Computed values

DFT-r2SCAN predicts that an As-on-Ge substitution (AsGe) in calcium palladium germanide CaPd2Ge2 (I4/mmm) (substitution level 1/10) has an electronic DOS in a window of about ±0.4 eV centered on the Fermi energy of 0.488 states/eV per atom.
DFT (LDA) predicts that a Cl-on-S substitution (ClS) (next to 3 Zr) in ZrPtS2Se2 (P3m1) (substitution level 1/8) has an electronic DOS in a window of about ±0.4 eV centered on the Fermi energy of 0.208 states/eV per atom.
DFT-PBEsol gives a neutral O interstitial (O_i) in hafnium titanium carbide Hf2TiC3 (P-3m1) (calculated in a cell of 24 atoms) an electronic DOS in a window of about ±0.4 eV centered on the Fermi energy of 0.166 states/eV per atom.
DFT-PBE gives a Na-on-Ca substitution (NaCa) (next to 1 Bi, 8 Ca and 4 In) in intermetallic Ca4InBi (P4mm) (substitution level 1/16) an electronic DOS in a window of about ±0.4 eV centered on the Fermi energy of 0.625 states/eV per atom.
revTPSS gives PdPtNi2Ge2Si2 (Pm) an electronic DOS in a window of about ±0.4 eV centered on the Fermi energy of 0.287 states/eV per atom.
DFT-PBE predicts that a neutral B interstitial in Mo3B2 (P4/mbm) (30-atom cell) has an electronic DOS in a window of about ±0.4 eV centered on the Fermi energy of 0.534 states/eV per atom.
DFT (LDA) gives the titanium vanadium aluminum carbide Ti3VAl2C2 (P3m1) an electronic DOS in a window of about ±0.4 eV centered on the Fermi energy of 0.469 states/eV per atom.
DFT-PBE predicts that Zr2Ti3N5 (C2/m) has an electronic DOS in a window of about ±0.4 eV centered on the Fermi energy of 0.415 states/eV per atom.
DFT-PBE predicts that the cobalt iridium nickel silicide CoIrNi2Si4 (P2_1/m) has an electronic DOS in a window of about ±0.4 eV centered on the Fermi energy of 0.349 states/eV per atom.
DFT-PBEsol gives a Ga-on-Cd substitution (GaCd) in tin cadmium selenide SnCdSe2 (P4/mmm) (substitution level 1/8) an electronic DOS in a window of about ±0.4 eV centered on the Fermi energy of 0.200 states/eV per atom.
DFT-r2SCAN gives Sn substituting for Co in Co (Fm-3m) (1 in 27) an electronic DOS in a window of about ±0.4 eV centered on the Fermi energy of 0.773 states/eV per atom, a spin polarization near the Fermi level of -63.48 % and a largest single-site spin moment (m_max) of 1.935 Bohr magnetons.
DFT-r2SCAN predicts that a neutral Hf vacancy (VHf) (site 1 of 2) in hafnium titanium niobium nitride Hf2Ti2NbN5 (Imm2) (calculated in a cell of 50 atoms) has an electronic DOS in a window of about ±0.4 eV centered on the Fermi energy of 0.373 states/eV per atom.
rVV10 predicts that TaW2MoS8 (Pmm2) has an electronic DOS in a window of about ±0.4 eV centered on the Fermi energy of 0.218 states/eV per atom.
DFT-PBEsol gives a neutral Li interstitial (Li_i) in Ga2CO (P3m1) (calculated in a cell of 36 atoms) an electronic DOS in a window of about ±0.4 eV centered on the Fermi energy of 0.095 states/eV per atom.
DFT-PBEsol predicts that the hafnium zirconium nitride Hf5ZrN6 (P2/m) has an electronic DOS in a window of about ±0.4 eV centered on the Fermi energy of 0.295 states/eV per atom.
DFT-PBEsol gives a neutral Ca vacancy (VCa) in calcium palladium germanide Ca2Pd3Ge (R-3m) (calculated in a cell of 24 atoms) an electronic DOS in a window of about ±0.4 eV centered on the Fermi energy of 0.340 states/eV per atom.